Crystal, System, Functional, Remark, Fermi-referenced N 1s XPS binding energy calibrated to a single measured peak [eV]
Mo(110) slab with a p(2×1) array of O adatoms in threefold-coordinated hollows (½ monolayer), "N atom (in C6H18HfN3; bonded to 2 C and Hf; one of 2 alike) of reacted Hf(NMe2)4 (split into C6H18HfN3 (on Mo and O) and C2H6N (on Mo)), surface concentration Γ = 0.89 nm⁻²", PBEsol ΔSCF on r2SCAN+rVV10 geometries, "its lab check passed, but had no case like this; other products may be lower; the hole is probably overscreened in this small cell", 398.09